formula & case & theory & aluminum-27 nuclear quadrupole coupling eQV_zz/h [MHz] & η$_{EFG}$ & N↑ − N↓ in the atom's Voronoi cell [electrons] \\
\hline
wurtzite AlN & Cr at the Al position, charge +1, spin 1, about C3v symmetry, nucleus: Al with 4 N at 1.88 to 1.92 Å, 4.95 Å from the atom with the most spin & HSE & 3.60 & 0.00 & 0.000 \\